compound; system; method; remark; result
Si(100)-(2×1) with two H atoms per dimer, one at each end; "Cl atom (in Cl3Hf; bonded to Hf; one of 3 alike) of the adsorbed product of the step Si-H* + HfCl4 → Si-HfCl3* + HCl, surface coverage 0.85 nm⁻²"; r2SCAN on r2SCAN+rVV10 geometries; "the product may have lower forms; less sure, as electrons probably drifted into a level that the hole pulls down"; "final-state Bader charge of Cl, including the core-hole charge 0.10 e; Bader electrons gained by the adsorbate upon core-hole creation (overestimates the charge transfer) 0.31"
amorphous SiO₂ with 4.1 OH groups/nm²; "Sn atom (in C2H6NSn; bonded to N, and to 3 O of the surface) of the adsorbed product of the step O-H* + (O)2Sn(NMe2)2* → (O)3Sn(NMe2)* + HNMe2 (earlier: Sn(NMe2)4 binds at O-H and loses NMe2 as HNMe2, then the grafted group loses NMe2 as HNMe2 to another O-H), surface coverage 0.69 nm⁻²"; PBEsol ΔSCF on r2SCAN+rVV10 geometries; "not checked against measurements; one small patch, and a learned potential made the glass; the surface is metastable, as it has a lower form; the product may have lower forms"; core-level Sn 3d5/2 binding-energy shift (relative to Sn bonded to 4 N in gaseous Sn(NMe2)4) 1.83 eV